Calculated properties

Within PBEsol ΔSCF on r2SCAN+rVV10 geometries, a surface O atom (bonded to Si, and to W of the adsorbate; 0.3 Å below the adsorbate-free surface's top heavy atom) beside the adsorbed product of the step O-WCl4* + H2O → O-WCl3(OH)* + HCl (earlier: WCl5 binds at O-H and loses Cl as HCl) on α-cristobalite SiO2(101) with 4.9 single silanols per nm² (coverage 0.61 per nm²) (remark: its lab check passed, but had no case like this; the product may have lower forms) is found to have a core-level O 1s binding energy (from the vacuum level of the adsorbate-free surface, calibrated to one measured line) of 537.67 eV and a core-level O 1s binding-energy shift (relative to the substrate's own line) of -0.27 eV.
Within PBEsol ΔSCF on r2SCAN+rVV10 geometries, an O atom (bonded to H and C, and to Hf of the surface; donating an H bond to O) of intact adsorbed acetic acid on bare monoclinic HfO2(001) (coverage 0.95 per nm²) (remark: its lab check passed, but had no case like this; the surface is metastable, as it has a lower form; at best metastable, as a reacted form is lower; a bond of the surface opens) is found to have a core-level O 1s binding energy (from the vacuum level of the adsorbate-free surface, calibrated to one measured line) of 538.71 eV and a core-level O 1s binding-energy shift (relative to the substrate's own line) of 2.53 eV.